| Crystal | Symmetry | Method | Theoretical VBM–CBM gap [eV] |
|---|---|---|---|
| Al23Ge6MoO48 | Pm, monoclinic | hybrid DFT (HSE06) | 3.20 |
| Sr2C3 | C2/m | hybrid DFT (HSE06) | 1.63 |
| Na2H3IO6 | R3, rhombohedral | hybrid DFT (HSE06) | 4.66 |
| V5O8(PO4)3 | P4/n | hybrid DFT (HSE06) | 2.80 |
| ZnZr4Sn3Te4 | P-42m | DFT (r2SCAN) | 0.00 |
| Y3IrO6 | R-3 | hybrid DFT (HSE06) | 3.92 |
| TlAgW2O8 | P2/c | hybrid DFT (HSE06) | 3.04 |
| PdZr5Mo12O48 | P-3, trigonal | hybrid DFT (HSE06) | 3.21 |